Computed values

r2SCAN+rVV10 predicts that Zn8Te7S (P-42m) has a density of 5.59 g/cm³, an energy above competing phases of 21 meV/atom and a cohesive energy of 2.70 eV/atom.

r2SCAN predicts that intermetallic Ta₂MnAl₃ (#63) has a density of 9.05 g/cm³, an energy above competing phases of -47 meV/atom, a cohesive energy of 5.36 eV/atom and a states at Fermi level of 0.33 per eV per atom.

r2SCAN predicts that Ti3CSb (Cmcm) has a density of 6.03 g/cm³, an energy above competing phases of -25 meV/atom, a cohesive energy of 5.62 eV/atom and a states at Fermi level of 0.56 per eV per atom.

As measured, CuGaO2 (R-3m) has a density of 6.034 g/cm³ (X-ray). r2SCAN gives delafossite CuGaO₂ a density of 6.30 g/cm³, an energy above competing phases of -12 meV/atom and a cohesive energy of 4.61 eV/atom.

r2SCAN gives AsMgPSi (#24) a density of 2.98 g/cm³, an energy above competing phases of 4 meV/atom and a cohesive energy of 3.63 eV/atom.

PBEsol predicts that Sc4AsS3 (I4/mmm) has a density of 4.10 g/cm³, an energy above competing phases of 13 meV/atom and a states at Fermi level of 0.44 per eV per atom.

Measurements on Mn3Ir (L12 (AuCu3 type), Pm-3m) find a density of 11070 kg/m³. r2SCAN gives intermetallic Mn₃Ir (#194) a density of 10.49 g/cm³, an energy above competing phases of 28 meV/atom, a cohesive energy of 4.54 eV/atom and a states at Fermi level of 0.51 per eV per atom.

r2SCAN+rVV10 predicts that MgZn₂Te₃ (magnesium zinc telluride) (#9) has a density of 4.99 g/cm³, an energy above competing phases of 14 meV/atom and a cohesive energy of 2.78 eV/atom.

Experimentally, TaS2 (hexagonal, P63/mmc) has a density of 6.86 g/cm³. r2SCAN predicts that TaS₂ (tantalum sulfide) (#194) (non-spin-polarized) has a density of 6.65 g/cm³ and a states at Fermi level of 0.773 per eV per atom.

revTPSS gives Mg3Ni (P42/mnm) a density of 2.81 g/cm³ and a states at Fermi level of 0.59 per eV per atom.

r2SCAN gives MnNi6As (Fm-3m) a density of 8.93 g/cm³, an energy above competing phases of 53 meV/atom, a cohesive energy of 4.38 eV/atom and a states at Fermi level of 0.55 per eV per atom.

r2SCAN predicts that Nb2CoB2 (Immm) has a density of 7.99 g/cm³, an energy above competing phases of 42 meV/atom, a cohesive energy of 6.61 eV/atom and a states at Fermi level of 0.44 per eV per atom.